## Ag$_{5}$Si [P$\bar{6}$2m, no. 189]
vdW-DF3-opt2 results
electronic DOS in a window of about ±0.2 eV centered on the Fermi energy: 0.349 states/eV per atom

## NbSi$_{3}$CGe$_{3}$ [R3m, no. 160]
PET-OMat-S (machine-learned potential) results
Voigt–Reuss–Hill shear modulus: 31.39 GPa
VRH-averaged elastic modulus E: 84.34 GPa
C$_{11}$: 155.2 GPa
C$_{12}$: 63.89 GPa
C$_{13}$: 61.29 GPa
C$_{33}$: 128.6 GPa

## Hf$_{2}$MoPd [P4/mmm, no. 123]
DFT-r2SCAN results
electronic DOS in a window of about ±0.2 eV centered on the Fermi energy: 0.643 states/eV per atom
Fermi-surface average of v$_{F}$: 4.396 10⁵ m/s
Drude plasma energy ħω_p averaged over directions: 4.736 eV
in-plane Drude plasma frequency: 4.972 eV
Drude ħω_p (c-axis component): 4.224 eV
directionally averaged resistivity–mean free path product: 11.99 10⁻¹⁶ Ω m²

## La$_{3}$GaO [Pm$\bar{3}$m, no. 221]
SevenNet-l3i5 (machine-learned potential) results
mean atomic volume: 26 Å3/atom